Computed values

| crystal | case | theory | remark | result |
|---|---|---|---|---|
| inward migration of Cl at the NbSi₂(101̄2) surface with Si termination | 1.0 Cl atoms/nm², from its most stable site up to 2.15 Å deep to that 2.15 to 4.3 Å deep | rev-vdW-DF2 | not checked against measurements; a host atom moved far off its site; metastable, as a structure with a displaced host atom lies over 1 eV lower; the saddle leads to a state with a displaced host atom; not the effective barrier, as the route passes a lower minimum that would trap the atom | energy of the saddle point relative to the starting site, without zero-point energy 1.31 eV |
| reaction Mo(CH2CHCH2)Cp(CO)2* + O* → Mo(CH2CHCH)Cp(CO)2* + OH* on Mo(110) precovered with 9.1 O per nm² | 1.75 nm² cell | optB88-vdW//rev-vdW-DF2 | the same calculation in rev-vdW-DF2 missed its lab check on clean surfaces' barriers; the layer rearranges into a higher form than its reference, and a lower one may exist | reaction barrier referenced to the separately adsorbed reactants 1.62 eV |
| baddeleyite-type hafnium(IV) oxide | complex formed by a substitutional Y impurity at the Hf site and a substitutional Mg impurity at the Hf site, charge 0, spin 1/2, about C1 symmetry, nucleus: O with 1 O at 1.32 Å, 1 Hf at 2.26 Å and 1 Y at 2.39 Å, 1.32 Å from the atom with the most spin | HSE06 | - | isotropic hyperfine interaction with the oxygen-17 nucleus -41.7 MHz; electron–nuclear dipolar coupling constant T for ¹⁷O (A∥ = A_iso + 2T) -73.8 MHz; Voronoi spin population of the atom 0.407 electrons; net s-electron spin within the atom's projector augmented-wave sphere 0.008 electrons; net p-electron spin within the atom's projector augmented-wave sphere 0.344 electrons |
| amorphous In-Ga-Zn oxide (In:Ga:Zn = 5:1:3) | Zn atom (bonded to 4 O; 3.65 Å from the defect) at an O vacancy (charge +2; the missing O was bonded to 2 In and 1 Ga; nearest metals In at 1.4 Å, In at 2.5 Å, Zn at 2.9 Å, Ga at 3.0 Å and Zn at 3.3 Å) | r2SCAN | not checked against measurements; a learned potential made the glass; includes a lasting rearrangement of the glass; without the cell's charged background, about 0.2 eV higher per unit of positive charge; with the core hole its sign may differ | Zn 1s binding energy shift without final-state effects, relative to the Zn average in the defect-free film 0.18 eV; Zn 1s binding energy shift in the initial-state approximation, relative to the same atom without the defect -0.29 eV |
| gas-phase reaction e + Ga(SiCl₃)Cl₂ → SiCl₃⁺ + GaCl₂ + 2e | - | CCSD(T)//ωB97X-D3(BJ) | not checked against measurements | thermochemical onset at 0 K 10.75 eV |
| Zn2SnO4 (P4122) with Cl on 3.12% of the O sites (1.5×10²¹ cm⁻³) | periodic array of neutral dopants, site beside 3 Zn and 1 Sn, at the undoped r2SCAN lattice, site symmetry 1, no spin-orbit coupling | HSE06 on r2SCAN geometries | not checked against measurements | change in VBM energy due to doping, with the host atom cores as reference -0.054 eV; fraction of spectral weight preserved at the valence band edge 94 %; proportion of the VBM wavefunction residing on Cl 0.9 %; ΔE_CBM (doped minus undoped, host cores aligned) -0.162 eV; unfolded spectral weight of the conduction band minimum 98 %; atom-projected weight of Cl at the conduction band edge EC 1.5 % |
| (0001) surface of β-Si₃N₄ bearing 6.0 NH₂ and 6.0 NH per square nanometer | band of the free N-H stretch of hydrogen-bonded NH2 bonded to Hf and Si (one mode per cell) at the reacting site after the step N-H* + HfBr4 → N-HfBr3* + HBr, 1.5 nm² cell | rev-vdW-DF2 | the product may have lower forms | ⟨d⟩ of the stretching bonds 1.031 Å |
| hydroxylated h-La₂O₃(0001) with 10.0 OH nm⁻² | F atom (bonded to Mo, and to La of the surface; accepting 2 H bonds from O) of intact adsorbed MoF6, coverage 0.83 per nm² | HSE06 ΔSCF on r2SCAN+rVV10 geometries | not checked against measurements; one of several forms of this termination; the surface is metastable, as it has a lower form; a bond of the surface opens; a little less sure, as it converged slowly | F 1s binding energy shift relative to F bonded to Mo in gas-phase MoF₆ -4.87 eV |
| reaction Al(dmap)I* → AlI* + dmap* on Al/Cu-terminated η2-CuAl(001) (axes b < c < a) | dmap: 1-dimethylamino-2-propoxide | RPBE//rev-vdW-DF2 | this method puts whole depositions too far uphill | reaction energy with each species adsorbed separately 0.54 eV |
| wurtzite AlN alloyed with Ca and Ti at 16.7% and 16.7% of the cation sites, respectively | (0001) film at 0% biaxial strain, one quasi-random Al32Ca8Ti8N48 cell, uniform polarization reversal through the layered hexagonal structure | HSE06 on r2SCAN+rVV10 geometries | not checked against measurements | polarization switching barrier 337.0 meV per formula unit |
| bare In0.5Ga0.5As(110) | C atom (bonded to 3 H and N; one of 4 alike) of intact adsorbed SiMe2(NMe2)2, coverage 0.69 per nm² | HSE06 ΔSCF on r2SCAN+rVV10 geometries | its lab check passed, but had no case like this; the alloy is an ordered stand-in | C 1s core ionization energy (relative to the vacuum level of the surface with no adsorbate, calibrated using one experimental peak) 290.84 eV |
| intermediate of the gas-phase ligand exchange Ti(N(CH3)2)2Cl2 + BH3 → TiH(N(CH3)2)Cl2 + BH2N(CH3)2 | singlet, with both the old and the new bonds | r2SCAN-D4//ωB97X-D3(BJ) | not checked against measurements | H_rel (298 K, separated reactants as zero) -169.7 kJ/mol |
| amorphous In-Ga-Zn-O (In:Ga:Zn = 1:3:6) | Ga atom (neighbours O at 1.84, 1.88 and 1.95 Å; H at 1.54 Å; nearest metal Zn at 2.86 Å; 1.54 Å from the defect) at an O vacancy holding one H (charge -1; as H on metal; the missing O was bonded to 2 Ga and 1 Zn; nearest metals Ga at 1.7 Å, Zn at 1.9 Å, Ga at 2.5 Å, Zn at 3.2 Å and Ga at 3.3 Å) | LAK on r2SCAN geometries | such values missed their lab check; a learned potential made the glass; it may ionize in a larger cell; metals trap two of the electrons, and in HSE06 such forms are almost never as stable as charge +1 | ⁷¹Ga quadrupole coupling C_Q (eQV_zz/h) -29.2 MHz; quadrupole asymmetry parameter η 0.48 |
| pristine AlN(101̄0) | ordered monolayer of the carboxylic acid C13H10O2 (R-COOH → RCOO* + H*, R = biphenyl-4-yl, H* on a surface anion), 4.32 molecules per nm², 2 per cell | rev-vdW-DF2 | not checked against measurements | monolayer formation energy per molecule from the uncoated substrate and the vapor (negative values favorable) -4.70 eV; monolayer formation energy per unit area from the uncoated surface and the gas (negative if favourable) -20.3 eV/nm² |
| non-crystalline In-Zn oxide of metal composition In:Zn = 1:2 | O atom (bonded to 3 In and 1 Zn; to 3 In without the defect; 2.83 Å from the defect) at an O vacancy holding one H (charge -1; as H on metal; the missing O was bonded to 2 In and 2 Zn; nearest metals Zn at 1.9 Å, In at 1.9 Å, Zn at 2.4 Å, In at 2.6 Å and Zn at 3.0 Å) | LAK on r2SCAN geometries | such values missed their lab check; a learned potential made the glass; it may ionize in a larger cell; metals trap two of the electrons, and in HSE06 such forms are almost never as stable as charge +1; the sign means little, as η is near 1 | ¹⁷O C_Q -2.28 MHz |
| hydroxylated monoclinic ZrO₂(001), with 7.5 bridging OH per nm² | reaction O-Zr(NMe2)3* + H2O → O-Zr(NMe2)2(OH)* + HNMe2 (co-reactant's ligand exchange; following O-H* + Zr(NMe2)4 → O-Zr(NMe2)3* + HNMe2; the grafted Zr is bonded to two O and one OH of the surface), 1.07 nm² cell | r2SCAN+rVV10 | not checked against measurements | E(pre-reaction complex) − E(surface) − E(gas-phase reactant) -0.98 eV; net energy change from isolated reactants to isolated products -0.43 eV; net energy change from isolated reactants to isolated products at the most favorable site examined -0.97 eV; reaction energy ΔEr before product desorption, referenced to the separated reactants -1.47 eV; volatile by-product desorption energy 1.04 eV |